DFT results

## Hf2N2Te (P63/mmc)
PET-OMAD-S (machine-learned potential) results
wavenumber of the lowest-lying optical phonon at the Brillouin zone centre (negative if imaginary): 47.96 1/cm

## CaLaPt2Zn2 (P-3m1, trigonal), at the lattice parameters of SrLaPt2Zn2
DFT-PBEsol results
wavenumber of the lowest-lying optical phonon at the Brillouin zone centre (negative if imaginary): 50.63 1/cm